DFT results

Compound, Space group, System, Theory, Directionally averaged lattice thermal conductivity κ_L at 750 K from the r2SCAN phonon BTE [W/(m K)], Minimum over directions of the lattice thermal conductivity κ_l at 750 K from r2SCAN Boltzmann transport [W/(m K)], "Lattice thermal conductivity anisotropy ratio κ_max/κ_min at 750 K (BTE, r2SCAN)", Mean phonon Γ/ω at 750 K (r2SCAN BTE) [%], "Wigner coherence term as a fraction of the total lattice thermal conductivity at 750 K (r2SCAN, Boltzmann transport) [%]"
SnCaSr, #62, temperature: 750, Boltzmann equation in r2SCAN+rVV10, 0.87, 0.80, 1.17, 4.00, 17.11